DFT results

We ran r2SCAN meta-GGA on a Ga atom (bonded to 4 O; 2.93 Å from the defect) at an O vacancy holding two H (charge +2; as one H on metal and a hydroxyl; the missing O was bonded to 1 In, 1 Ga and 2 Zn; nearest metals Zn at 1.9 Å, Zn at 2.0 Å, Ga at 2.2 Å, In at 2.4 Å and Ga at 3.5 Å) in amorphous multicomponent oxide with In, Ga and Zn cations in a mole ratio of 1:4:1 (remark: such values missed their lab check; a learned potential made the glass; the structure isn't a minimum in HSE06) and found that its ⁷¹Ga quadrupole coupling C_Q (eQV_zz/h) is 19.2 MHz and its asymmetry parameter η of the electric field gradient tensor is 0.58.